Calculated properties

Task: estimate the HISS result for substitutional carbon (C_O) near the interface in an amorphous HfO₂-on-InGaZnO₄ stack, both layers amorphous (3.1 Å into the a-InGaZnO₄ from interface 1) (remark: one site in one model; shallow levels aren't counted; includes a wider rearrangement of the stack).
Answer: thermodynamically stable charge state for all Fermi levels in the gap of amorphous InGaZnO₄ 6 e